Calculated properties

r2SCAN+U run on Co2P2O7 (space group P21/c), at 300 K finished: cutoff frequency for 50% of the phonon heat transport in 100 nm grains = 93 cm-1, cutoff frequency for 90% of the phonon heat transport in 100 nm grains = 307 cm-1
r2SCAN run on Ba₂IrCu (space group R3m) finished: plasma energy ħω_p = 2.1 eV, ⟨v_F²⟩^(1/2) = 0.43 ×10⁶ m/s, D(EF) including both spins = 0.33 per eV per atom, λep = 0.09, transport electron-phonon coupling constant = 0.09, phonon energy at which the cumulative transport electron-phonon coupling reaches half its total = 8.7 meV
r2SCAN+U run on Cs₃Mo₄O₄(PO₄)₃ (space group P1) finished: vibrational contribution to the free energy at 50 K = 76 meV per atom, vibrational contribution to the free energy at 100 K = 73 meV per atom, vibrational contribution to the free energy at 200 K = 60 meV per atom, vibrational contribution to the free energy at 298 K = 41 meV per atom, vibrational contribution to the free energy at 600 K = -53 meV per atom, vibrational contribution to the free energy at 1000 K = -230 meV per atom
r2SCAN run on Yb4OCl6 (space group P63mc) finished: frequency of the highest phonon mode = 432 cm-1, maximum longitudinal phonon frequency at the Gamma point = 432 cm-1, phonon band centre = 154 cm-1, Debye temperature from the mean phonon frequency = 295 K, largest gap in the phonon spectrum = 165 cm-1, zero-point vibrational energy = 28.6 meV per atom
r2SCAN+U and HSE06 run on 6H-A Ba₃NiSb₂O₉ finished: vibrational frequency with the highest IR intensity = 656 cm-1, IR intensity of the most intense mode = 2256 km/mol, total infrared intensity = 9716 km/mol, highest LO frequency of the IR-active modes = 740 cm-1
HSE06 + spin-orbit coupling run on Ca₃Si₂P₄ (space group P2₁/c), hole carriers finished: S at carrier concentration 1e+18 cm⁻³ and T = 600 K = 538 μV K⁻¹, S at carrier concentration 1e+19 cm⁻³ and T = 600 K = 341 μV K⁻¹, S at carrier concentration 1e+20 cm⁻³ and T = 600 K = 157 μV K⁻¹, S at carrier concentration 1e+21 cm⁻³ and T = 600 K = 62 μV K⁻¹
r2SCAN run on Li₂Si₃O₇ (space group Pbcm) finished: formation energy from the elements = -2.88 eV/atom
r2SCAN+rVV10 and r2SCAN run on ZnBeTe₂ (space group Pmn2₁) (remark: signs depend on the cell's orientation) finished: piezoelectric strain coefficient d15 = 3.4 pC/N, piezoelectric strain coefficient d24 = -2.2 pC/N, piezoelectric strain coefficient d31 = 1.1 pC/N, piezoelectric strain coefficient d32 = -1.5 pC/N, piezoelectric strain coefficient d33 = 0.2 pC/N